DFT results

* unpassivated 4H-SiC(11-20), etch step CH3F(g) → CH3 (on 1 Si) + F (on 1 Si) (CH3F breaking its C-F bond), surface area of 1.07 nm² per cell: r2SCAN+rVV10 (remark: not checked against measurements) ΔE of the same dissociation (separated reactants → most stable product found, not necessarily bonded as written) -4.38 eV
* bare GaN(10-10), etch step Cl2(g) → Cl (on 1 Ga and 1 N) + Cl (on 1 Ga) (Cl2 breaking its Cl-Cl bond), 0.99 nm² cell: rev-vdW-DF2//r2SCAN+rVV10 (remark: not checked against measurements) ΔE of the same dissociation (separated reactants → most stable product found, not necessarily bonded as written) -2.93 eV
* amorphous Al2O3 surface with 7.2 fluorine atoms per square nanometer, etch step HBr(g) → Br (on 1 Al) + H (on 1 O), with the surface's O-Al and O-Al parted (HBr splitting its H-Br bond, starting over Al and O), simulation cell of 1.11 nm²: rev-vdW-DF2//r2SCAN+rVV10 (remark: not checked against measurements; one patch of a glass that a learned potential made; other bonds change too; the surface is metastable, as it has a lower form) energy of the same dissociation from the separated reactants to its lowest product found, which may be bonded otherwise than in the equation -1.33 eV